Q: What does r2SCAN + transition-state theory with r2SCAN vibrations give for the Au vacancy on Al/Au-terminated fluorite AuAl2(110) (ideal cut) (remark: this method missed its lab check on pure metals' adatoms; its lowest form is Al vacancy plus Al on Au's site; a lower path may exist; may depend on the cell's size; this ideal face wouldn't be stable in equilibrium)?
A: The log10 of the single-defect diffusivity in the [1̄10] direction in cm² s⁻¹ at 300 °C is -11.1, the log10(δD_s / cm³ s⁻¹) at 100 °C along [1̄10], stoichiometric crystal is -38.8, the log10(δD_s / cm³ s⁻¹) at 300 °C along [1̄10], stoichiometric crystal is -28.4 and the log10(δD_s / cm³ s⁻¹) at 400 °C along [1̄10], stoichiometric crystal is -25.5.

Q: What does RPBE ΔSCF on r2SCAN+rVV10 geometries give for a Cl atom (bonded to 3 Ir of the surface; one of 2 alike) of the adsorbed product of the step MoO2Cl* → MoO2* + Cl* (earlier: MoO2Cl2 dissociates at its bond to Cl) on clean Ir(111) (coverage 0.98 per nm²) (remark: its lab check passed, but had no case like this; the product may have lower forms)?
A: The Cl 2p3/2 binding energy (referenced to the Fermi level, calibrated to one measured line) is 198.80 eV.

Task: estimate the r2SCAN+rVV10 on r2SCAN geometries result for one impact of a neutral 25 eV O atom on clean Cu(111) (incident along the normal, aimed at a point 0.1 Å from the highest Cu atom, on a line that passes 0.10 Å from Cu at the top and 1.36 Å from Cu 2.1 Å below the top, slab at 0 K, at the moment of the greatest force on the projectile) (remark: not checked against measurements; one trajectory, not a mean).
Answer: potential energy V (zero for the slab at rest with the projectile far away) 19.80 eV

Task: estimate the r2SCAN + T-matrix and Boltzmann transport result for As substituting for Ga in wurtzite GaN (space group P6₃mc, hexagonal) (neutral, 1e20 defects/cm³, averaged over directions) (remark: this method missed its lab check).
Answer: lattice thermal conductivity κ_L at 300 K in the mass-only approximation for defect scattering 238 W m-1 K-1 and κ_L (300 K, defect IFC perturbation only) 117 W m-1 K-1

Task: estimate the LAK on r2SCAN geometries result for an O atom (bonded to 2 In and 1 Zn at 1.87 to 2.06 Å) in amorphous In-Ga-Zn oxide (In:Ga:Zn = 3:1:2) (defect-free, quenched sample 2) (remark: such values missed their lab check; a learned potential made the glass).
Answer: ¹⁷O QCC (C_Q) 3.01 MHz

Q: What does r2SCAN ΔSCF give for P substituting for Hf in monoclinic HfO₂ (space group P2₁/c, monoclinic) (charge -1, atom: P with 3 O at 1.65 to 1.70 Å, part of the defect) (remark: such values missed their lab check, which had only other elements)?
A: The ΔE_B(P 2p) relative to P_Hf (q = +1) is -2.76 eV, the initial-state term of ΔE_B(P 2p) (reference: P on the Hf site, defect charge +1) is -2.73 eV and the P 2p XPS shift due to final-state effects (referenced to phosphorus substituting for hafnium in the +1 charge state) is -0.03 eV.

Q: What does PBEsol give for Lu-doped polar orthorhombic Hf₀.₅Zr₀.₅O₂ (Pca2₁) with Lu on 6.25% of cation sites and charge-compensating vacancies on 1.56% of O sites ((001) film at 0% biaxial strain, one quasi-random Hf15Zr15Lu2O63 cell, single domain, axis 1 the long one and 3 along the polarization as counted from fluorite) (remark: not checked against measurements)?
A: The elastic constant C44 is 81 GPa, the elastic constant C55 is 79 GPa and the elastic constant C66 is 114 GPa.

Task: estimate the r²SCAN result for an O atom (neighbours In at 2.06 Å (which has 5 O), In at 2.13 Å (5 O), In at 2.21 Å (5 O), In at 2.45 Å (5 O); 2.4 Å from the defect) at an O vacancy (charge +2; the missing O was bonded to 2 In and 2 Ga; nearest metals Ga at 2.2 Å, In at 2.3 Å, In at 2.5 Å, Ga at 2.8 Å and Zn at 3.3 Å) in amorphous In-Ga-Zn oxide (In:Ga:Zn = 4:1:1) (remark: such values missed their lab check; a learned potential made the glass; includes a lasting rearrangement of the glass).
Answer: ¹⁷O QCC (C_Q) 3.08 MHz and asymmetry η_Q of the quadrupole coupling tensor 0.64

Q: What does harmonic transition-state theory on RPBE//rev-vdW-DF2 give for the reaction MoOBr3* → MoBr3* + O* on Mo/N-terminated β-Mo2N(001) (remark: a much lower path may exist; a reactant or product has no intact minimum)?
A: The log10 of the forward rate constant in s⁻¹ at 200 °C is -4.1, the log10 of the forward rate constant in s⁻¹ at 300 °C is -1.1 and the log10 of the forward rate constant in s⁻¹ at 400 °C is 1.1.

Q: What does ωB97X-D3(BJ) give for gaseous ZrCl4⁺ (doublet, cation of: zirconium tetrachloride)?
A: The shortest Zr–Cl bond length (central atom to ligand) is 2.260 Å, the longest Zr(center)–Cl(ligand) distance is 2.402 Å, the smallest ∠(Cl–Zr–Cl) is 68 deg and the largest Cl–Zr–Cl bond angle is 117 deg.

Q: What does r2SCAN+rVV10 give for monoclinic (P21/c) Hf0.5Zr0.5O2 with Al on 12.5% of the cation sites and Nb on 12.5% of the cation sites (stress-free, one quasi-random Hf12Zr12Al4Nb4O64 cell)?
A: The average Born effective charge of Al is 3.44 e, the average Born effective charge of Hf is 5.21 e, the average Born effective charge of Zr is 5.25 e, the average Born effective charge of Nb is 6.11 e and the average Born effective charge of O is -2.56 e.

Q: What does scalar-relativistic Hartree-Fock give for a neutral H atom interacting with a neutral Cu atom in vacuum (lowest electronic state found, head-on collision, by centre-of-mass energy) (remark: not checked against measurements)?
A: The closest-approach distance at 1000 eV is 0.1585 Å and the closest-approach distance at 3000 eV is 0.0796 Å.

Q: What does LC-ωPBE-D3(BJ)/SMD//B3LYP-D4 give for the aqueous cleavage of the Ga-P bond of Ga(OH)2(H2O)-PH2 (a cluster model of GaP) by OH⁻ (3 further explicit waters, etchant at 1 mol/L, hydrolysis) (remark: this method missed its lab check; in ωB97M-V/SMD it lies below a neighboring minimum, so is no barrier from that side; includes the metal's uptake of water; the metal may hold too few waters)?
A: The ΔG(separated reactants → TS2) at 25 °C (H transfer) is 21.3 kJ mol⁻¹.

Task: estimate the a mean-field microkinetic model on optB88-vdW//rev-vdW-DF2 (worse than guessing on published processes) result for thermal ALD of Ru on Ru(10-15) from Ru(C6H6)(chd), then H2O (doses: 10 Pa for 2 s then 100 Pa for 10 s, with 5 s purges, chd: 1,3-cyclohexadiene) (remark: this model missed its lab check; every site acts as a step edge in the model; the precursor already loosens a ligand as it lands; the model has no sink for the precursor's carbon, so any that stays limits growth; unlimited, CVD-like growth from an endless supply of gas, with solid C favoured).
Answer: net GPC (Ru, 400 °C) 32 atoms/nm²

Q: What does HSE06 give for the complex formed by Pt at a substitutional site and a Na interstitial defect in diamond cubic Si (space group Fd3̄m, cubic) (net spin 1 μB at charge 0 and 0 μB at charge -1) (remark: the spin is unsure)?
A: The (−/0) CTL above the VBM is 0.88 eV and the (−/0) CTL below the CBM is 0.26 eV.

Q: What does r2SCAN+rVV10 give for V adatom on a free-standing 1H-WSe₂ monolayer containing a single top-layer Se vacancy (where it lands from above)?
A: The atoms-in-molecules (AIM) charge on V is 0.84 e, the Hirshfeld magnetic moment of V is 1.53 Bohr magnetons, the net magnetic moment (spin) is 1 Bohr magnetons and the nearest-neighbor V–W distance is 2.57 Å.